La6CoIrAu2 [P21/c, #14], 193Ir nuclear gamma resonance (NGR) spectrum | r2SCAN | Ir Mössbauer ΔE_Q -1.92 mm/s | zz component of the Ir electric-field-gradient tensor in its principal axis system -11.6 ×10²¹ V/m² | quadrupole asymmetry parameter for iridium 0.66